{"formula": "Al2SeS", "sg": "P3m1", "case": "+1.6% biaxial strain in the (0001) plane, other dimensions held", "xc": "PBE+D3(BJ)", "calculated smallest direct gap [eV]": 2.155}